Computed values

Within r²SCAN, B_Si at the coincidence-site-lattice interface between Si-terminated NiSi2(111) and O-terminated α-quartz SiO2(0001) (one solute atom per 0.88 nm², matched at 7:4 surface cells, rotated by 19.1°, SiO2 strained by 2.4% and 2.4%) (remark: not checked against measurements; an idealized interface, with no sites tried inside the SiO2; the partner has distorted; the conductor would break within itself first; the bare oxygen-rich face may have a lower form) is found to have a bulk-to-free-surface segregation energy of a substitutional solute, bulk NiSi2 to NiSi2 fracture surface (negative ⇒ segregation favoured) of -0.92 eV.

Sb substituting for Si at the coincidence interface of Si-terminated NiSi2(111) with N-terminated TiN(111) (one solute atom per 0.88 nm², matched at 7:12 surface cells, rotated by 10.9°, TiN strained by -2.8% and -2.8%) was studied in r²SCAN (remark: not checked against measurements; an idealized interface, with no sites tried inside the TiN; the fracture surfaces are metastable; the conductor would break within itself first), where its bulk-to-free-surface segregation energy of a substitutional solute, bulk NiSi2 to NiSi2 fracture surface (negative ⇒ segregation favoured) equals -3.40 eV.

Within r²SCAN, Al on the Ni site at the CSL interface between Si-terminated NiSi2(111) and Ta-terminated TaN(0001) in the WC structure (one solute atom per 0.88 nm², matched at 7:12 surface cells, rotated by 10.9°, TaN strained by -1% and -1%) (remark: not checked against measurements; an idealized interface, with no sites tried inside the TaN; the host has moments that may be an artifact; the conductor would break within itself first) is found to have a free-surface segregation energy E_seg^FS (solute on the TaN fracture surface, referenced to a substitutional site in bulk NiSi2, negative if bound) of -0.91 eV.